We ran DFT-r2SCAN on Ca3Y2TaN6 [C2/m, no. 12] and found that its Ta–N nearest-neighbor distance is 2.15 angstrom, its Y–N nearest-neighbor distance is 2.38 angstrom and its Ca–N nearest-neighbor distance is 2.44 angstrom. We ran DFT-r2SCAN on SrSn4 [Imma, no. 74] and found that its nearest-neighbour Sn–Sn distance is 2.88 angstrom and its Sr–Sn nearest-neighbor distance is 3.42 angstrom. When C18H20 [P2_1/c, no. 14] is calculated with r2SCAN+rVV10, the C–H nearest-neighbor distance is 1.08 angstrom and the nearest-neighbour C–C distance is 1.39 angstrom. We ran DFT-r2SCAN on Zr4Pd3Au [Pm, no. 6] and found that its Zr–Pd nearest-neighbor distance is 2.78 angstrom and its Zr–Au nearest-neighbor distance is 2.84 angstrom. We ran DFT-r2SCAN on Ca3FeN3 [Cmcm, no. 63] and found that its Fe–N nearest-neighbor distance is 1.80 angstrom and its Ca–N nearest-neighbor distance is 2.33 angstrom. We ran r2SCAN+U on Mn11Fe(PO4)12 [Pm, no. 6] and found that its P–O nearest-neighbor distance is 1.51 angstrom, its Mn–O nearest-neighbor distance is 1.86 angstrom and its Fe–O nearest-neighbor distance is 1.92 angstrom. When U3Co3Sb4 [I-43d] is calculated with DFT-r2SCAN, the Co–Sb nearest-neighbor distance is 2.61 angstrom and the U–Co nearest-neighbor distance is 2.87 angstrom. We ran DFT-r2SCAN on Ca3Mg3In8 [Immm] and found that its nearest-neighbour In–In distance is 2.86 angstrom, its Mg–In nearest-neighbor distance is 2.95 angstrom and its Ca–In nearest-neighbor distance is 3.40 angstrom. When Ag4SO4 [I-42m, no. 121] is calculated with DFT-r2SCAN, the S–O nearest-neighbor distance is 1.49 angstrom and the Ag–O nearest-neighbor distance is 2.40 angstrom. We ran DFT-r2SCAN on Ba2Au4Zn3Al [P-4m2, no. 115] and found that its Au–Al nearest-neighbor distance is 2.65 angstrom, its Au–Zn nearest-neighbor distance is 2.65 angstrom and its Ba–Au nearest-neighbor distance is 3.42 angstrom. We ran DFT-r2SCAN on La2Al3Ge2 [C2/m, no. 12] and found that its nearest-neighbour Ge–Ge distance is 2.62 angstrom, its Al–Ge nearest-neighbor distance is 2.75 angstrom and its La–Ge nearest-neighbor distance is 3.05 angstrom. When TiO(SeO4) [C2/c, no. 15] is calculated with DFT-r2SCAN, the Se–O nearest-neighbor distance is 1.61 angstrom and the Ti–O nearest-neighbor distance is 1.77 angstrom. When Sc3AsP [Pmmn, no. 59] is calculated with DFT-r2SCAN, the Sc–P nearest-neighbor distance is 2.59 angstrom and the Sc–As nearest-neighbor distance is 2.71 angstrom. When Sc2NbRu5Si2 [P4/mbm] is calculated with DFT-r2SCAN, the Ru–Si nearest-neighbor distance is 2.34 angstrom, the Nb–Ru nearest-neighbor distance is 2.66 angstrom and the Sc–Si nearest-neighbor distance is 2.78 angstrom. When KNaPaTe3 [P2_1/m, no. 11] is calculated with r2SCAN+rVV10, the Pa–Te nearest-neighbor distance is 2.95 angstrom, the Na–Te nearest-neighbor distance is 3.16 angstrom and the K–Te nearest-neighbor distance is 3.39 angstrom. We ran DFT-r2SCAN on Pd4AgAu [P2/c, no. 13] and found that its nearest-neighbour Pd–Pd distance is 2.77 angstrom, its Pd–Ag nearest-neighbor distance is 2.79 angstrom and its Pd–Au nearest-neighbor distance is 2.79 angstrom. We ran r2SCAN+rVV10 on C32H32N2O4Zn [C2, no. 5] and found that its H–C nearest-neighbor distance is 1.08 angstrom, its N–C nearest-neighbor distance is 1.29 angstrom, its C–O nearest-neighbor distance is 1.30 angstrom, its nearest-neighbour C–C distance is 1.38 angstrom and its Zn–O nearest-neighbor distance is 1.93 angstrom. When KPbInCl4 [I4mm, no. 107] is calculated with r2SCAN+rVV10, the In–Cl nearest-neighbor distance is 2.59 angstrom, the Pb–Cl nearest-neighbor distance is 2.77 angstrom and the K–Cl nearest-neighbor distance is 3.03 angstrom. When K2MnCrN4 [C2, no. 5] is calculated with DFT-r2SCAN, the Mn–N nearest-neighbor distance is 1.72 angstrom, the Cr–N nearest-neighbor distance is 1.73 angstrom and the K–N nearest-neighbor distance is 2.81 angstrom. When Li4DySc3Se8 [R-3m, no. 166] is calculated with DFT-r2SCAN, the Sc–Se nearest-neighbor distance is 2.72 angstrom, the Li–Se nearest-neighbor distance is 2.73 angstrom and the Dy–Se nearest-neighbor distance is 2.81 angstrom. We ran DFT-r2SCAN on Zr4IrC2 [Cmcm, no. 63] and found that its Zr–C nearest-neighbor distance is 2.29 angstrom and its Zr–Ir nearest-neighbor distance is 2.62 angstrom. When CrHfTiO6 [P4_2nm, no. 102] is calculated with r2SCAN+U, the Cr–O nearest-neighbor distance is 1.90 angstrom, the Ti–O nearest-neighbor distance is 1.94 angstrom and the Hf–O nearest-neighbor distance is 2.05 angstrom. We ran r2SCAN+U on Mg5FeO6 [C2/m] and found that its Mg–O nearest-neighbor distance is 2.06 angstrom and its Fe–O nearest-neighbor distance is 2.14 angstrom. When La2RhIrGe2 [Pmc21] is calculated with DFT-r2SCAN, the Ir–Ge nearest-neighbor distance is 2.56 angstrom, the Rh–Ge nearest-neighbor distance is 2.61 angstrom, the La–Rh nearest-neighbor distance is 2.92 angstrom and the La–Ir nearest-neighbor distance is 2.94 angstrom. We ran DFT-r2SCAN on BaCaSi [Pnma] and found that its Ca–Si nearest-neighbor distance is 3.09 angstrom and its Ba–Si nearest-neighbor distance is 3.39 angstrom. We ran DFT-r2SCAN on NiCu3Zn2 [C2/m, no. 12] and found that its Cu–Zn nearest-neighbor distance is 2.51 angstrom, its nearest-neighbour Cu–Cu distance is 2.52 angstrom and its Ni–Zn nearest-neighbor distance is 2.52 angstrom. When NdCu2Si2 [I4/mmm, no. 139] is calculated with DFT-r2SCAN, the Cu–Si nearest-neighbor distance is 2.40 angstrom and the Nd–Si nearest-neighbor distance is 3.12 angstrom. When Ba5Zn4Ga [P4/mmm, no. 123] is calculated with DFT-r2SCAN, the Ba–Ga nearest-neighbor distance is 3.51 angstrom and the Ba–Zn nearest-neighbor distance is 3.51 angstrom. We ran DFT-r2SCAN on SrMg2In4 [I4/mmm] and found that its nearest-neighbour Mg–Mg distance is 2.91 angstrom, its nearest-neighbour In–In distance is 3.09 angstrom and its Sr–In nearest-neighbor distance is 3.41 angstrom. We ran DFT-r2SCAN on ZnGa2AlAs4 [I-42m, no. 121] and found that its Zn–As nearest-neighbor distance is 2.44 angstrom, its Al–As nearest-neighbor distance is 2.45 angstrom and its Ga–As nearest-neighbor distance is 2.45 angstrom. When V2W6Mo [P-3m1, no. 164] is calculated with DFT-r2SCAN, the nearest-neighbour W–W distance is 2.64 angstrom, the V–W nearest-neighbor distance is 2.65 angstrom and the W–Mo nearest-neighbor distance is 2.72 angstrom. When FrLa3F10 [Fm-3m, no. 225] is calculated with DFT-r2SCAN, the La–F nearest-neighbor distance is 2.37 angstrom and the Fr–F nearest-neighbor distance is 3.04 angstrom.